With r²SCAN, we obtain for PbBiO(PO4) in C2/m a D_calc of 7.62 g/cm3, a decomposition energy (negative if stable) of 15 meV per atom and a cohesion energy of 4.73 eV atom⁻¹.
Calculations on Ra2TeF2 in I4/mmm with r2SCAN+rVV10 yield a D_calc of 7.17 g/cm3, a decomposition energy (negative if stable) of -30 meV per atom and a cohesion energy of 4.82 eV atom⁻¹.
With DFT-LDA, we obtain for Rb6Na2Nb2O9 in P-1 a D_calc of 4.19 g/cm3.
With optB86b-vdW, we obtain for TlScF6 in R-3 a D_calc of 5.07 g/cm3 and a decomposition energy (negative if stable) of 26 meV per atom.